First-principles data

V impurity at the Sigma 3 (112) symmetric tilt boundary about [1-10] in bcc Mo, one solute atom per 0.73 nm² / r²SCAN (remark: not checked against measurements) / solute segregation energy at the fracture surface, lowest-energy site of both surfaces, relative to a substitutional site in bulk Mo (negative means attraction to the surface) -0.06 eV
Pt segregated to the coincidence interface between Mo(110) and TiN(001), one solute atom per 0.84 nm², matched at 12:10 surface cells, rotated by 26.2°, TiN strained by -1.9% and -4.1% / r²SCAN (remark: not checked against measurements; an idealized interface, with no sites tried inside the TiN; the fracture surfaces are metastable) / surface segregation energy, substitutional solute in bulk Mo to the Mo fracture surface, negative if bound -1.93 eV